Crystal, Space group, Functional, Remark, Enthalpy of mixing ΔH_mix from the P3m1 end members Sn₇Ge₃Si₂ and Sn₇Ge₃Pb₂ [meV/atom]
Sn7Ge3PbSi, P3m1, LAK, doubtful: it includes the strain energy of another functional's geometry, 7.670